Simulation summary

According to DFT-r2SCAN, a Mn interstitial (Mnᵢ) in molybdenum phosphide in P-6m2 has a net Bader charge of manganese of 0.09 e, a μ(Mn) of 1.87 μB, an Ω_rel of 14.8 Å^3, a shortest Mn-P interatomic distance of 2.09 Å and a shortest Mn-Mo interatomic distance of 2.48 Å.

At the DFT-r2SCAN level, an additional atom of manganese in ditantalum nitride in P-31m (N-site kick-out, with the displaced N kept in the cell) shows a net Bader charge of manganese of -1.11 e, a μ(Mn) of 0 μB, an Ω_rel of 14.8 Å^3, a shortest Mn-N interatomic distance of 2.11 Å and a shortest Mn-Ta interatomic distance of 2.33 Å.